{"formula": "orthorhombic ZnSnAsP", "sg": "I212121", "case": "1:1 superlattice", "xc": "HSE06", "harmonic mean of the directional hole effective masses [m0]": 0.152}
{"formula": "Sc4ZrTiO2", "sg": "P-6m2", "case": "1 + 1 superlattice", "xc": "TM", "average DOS within approximately ±0.4 eV of the Fermi level [states/eV per atom]": 0.910}
{"formula": "tetragonal ordered Mg0.5Zn0.5O", "sg": "P4/nmm", "case": "2:2 superlattice", "xc": "rigid-ion Morse (force field)", "shear modulus (VRH average) [GPa]": 106.5, "VRH Young's modulus [GPa]": 266.4, "ν_VRH": 0.251, "polycrystalline longitudinal elastic wave velocity vl [km s⁻¹]": 7.673, "polycrystalline shear wave velocity [km s⁻¹]": 4.426, "Debye temperature ΘD from the average sound velocity [K]": 695.9}
{"formula": "B2 IrAl", "sg": "Pm-3m", "xc": "HSE06", "V/N [Å3/atom]": 13}
{"formula": "rhombohedral ordered In2Se0.5S0.5", "sg": "R-3m", "case": "2:2 superlattice", "xc": "r²SCAN", "V/N [Å3/atom]": 26}
{"formula": "triclinic Co2NiPdSi4", "sg": "P1", "case": "1:1 superlattice", "xc": "PET-OMat-S (machine-learned potential)", "V/N [Å3/atom]": 12}
{"formula": "tetragonal ordered Ta0.5Nb0.5VCr", "sg": "P-4m2", "case": "2:2 superlattice", "xc": "SevenNet-l3i5 (machine-learned potential)", "K0 [GPa]": 214}
{"formula": "TaTi", "sg": "P-6m2", "case": "3 + 3 superlattice", "xc": "vdW-DF3-opt1", "average DOS within approximately ±0.4 eV of the Fermi level [states/eV per atom]": 1.368}
{"formula": "alpha-AgGaO2", "sg": "R-3m", "xc": "r²SCAN", "formation energy per atom [eV per atom]": -1.5}
{"formula": "trigonal SrPbH2O2ClBr", "sg": "P3m1", "case": "1:1 superlattice", "xc": "TASK", "me* [m0]": 0.76}
{"formula": "trigonal ZrTaSTe3", "sg": "P3m1", "xc": "rev-vdW-DF2", "V/N [Å3/atom]": 26}
{"formula": "trigonal AlSiP", "sg": "P3m1", "xc": "PBEsol", "harmonic mean of the directional hole effective masses [m0]": 0.287}